According to r2SCAN meta-GGA, Sr3Ca3SeTeS4 in C2 (2 + 2 superlattice) has a hole mass (harmonic mean over directions) of 0.554 m_e. At the LDA+U level, NiPtO4 in P-3m1 (superlattice with a 1 + 1 repeat) (remark: doubtful: the gap is so narrow that the bands may be inverted) shows a hole mass (harmonic mean over directions) of 2.374 m_e. At the HSE06 hybrid DFT level, β-cristobalite SiO2 in I-42d (remark: doubtful: two programs disagree under PBEsol) shows a hole mass (harmonic mean over directions) of 2.494 m_e. At the DFT (PBEsol) level, RbScSe2 in R3m shows a hole mass (harmonic mean over directions) of 0.448 m_e. According to r2SCAN meta-GGA, ordered AgAuSn0.5Ge0.5O2 in C2 (superlattice with a 1 + 1 repeat) (remark: doubtful) has a hole mass (harmonic mean over directions) of 0.466 m_e. According to rMS-RPBEl, CsBiTe2 in R3m (remark: doubtful) has a hole mass (harmonic mean over directions) of 1.715 m_e. At the r2SCAN+D3(BJ) level, ordered Si0.5Ge0.5SeS in P1 (superlattice with a 1 + 1 repeat) shows a hole mass (harmonic mean over directions) of 0.591 m_e. At the HSE06 hybrid DFT level, ordered NaSr0.5Ca0.5Sb in P-4m2 (superlattice with a 1 + 1 repeat) (remark: doubtful) shows a hole mass (harmonic mean over directions) of 2.694 m_e. According to N12, MgZnPN3 in Cm (superlattice with a 1 + 1 repeat) has a hole mass (harmonic mean over directions) of 1.071 m_e. At the DFT (PBEsol) level, ordered Rb0.5K0.5NbO3 in Amm2 (superlattice with a 1 + 1 repeat) (remark: doubtful) shows a hole mass (harmonic mean over directions) of 1.599 m_e. At the mBJ level, ordered RuPSe0.5S0.5 in Pc (superlattice with a 2 + 2 repeat) shows a hole mass (harmonic mean over directions) of 0.699 m_e. At the r2SCAN meta-GGA level, ZrTiSi2O8 in I-4m2 (1 + 1 superlattice) shows a hole mass (harmonic mean over directions) of 2.154 m_e.